| Compound | Case | Functional | Work function after adsorption [eV] |
|---|---|---|---|
| H-covered Ru(0001) (θ = 1 ML, fcc sites) | adsorbed atomic Cl, areal coverage of 0.99 per square nanometer | r2SCAN on r2SCAN+rVV10 geometries | 5.01 |